DFT results

When the reaction Ta(N(CH3)2)2(NH2)* + H* → Ta(N(CH3)2)(NH2)* + HN(CH3)2* on N-terminated ε-TaN(10-11) is calculated with optB88-vdW//rev-vdW-DF2 (remark: the same calculation in rev-vdW-DF2 missed its lab check; the saddle is only one stage's, and another may be higher; DFT didn't follow the whole path), the transition-state energy relative to the separately adsorbed reactants is 2.39 eV.
We ran r²SCAN ΔSCF on r²SCAN+rVV10 geometries on a C atom (in C5H14InO; bonded to 3 H and C; one of 2 alike) of reacted InMe2(OiPr) (turned into C5H14InO (with H from the slab, on O)) on α-cristobalite SiO2(101) slab with single (Q3) silanols at a coverage of 4.9 nm⁻² (surface coverage 0.61 nm⁻²) (remark: its lab check passed, but had no case like this; other products may be lower) and found that its C 1s core-electron binding energy (CEBE) from the adsorbate-free substrate's vacuum level on a scale anchored to one measured line is 290.70 eV.